{"compound": "ZrO2", "space_group": "P42/nmc", "system": "Mg on Zr's site", "method": "r2SCAN with HSE06 band edges", "remark": "a further charge may be stable", "highest stable charge state [e]": 0.00}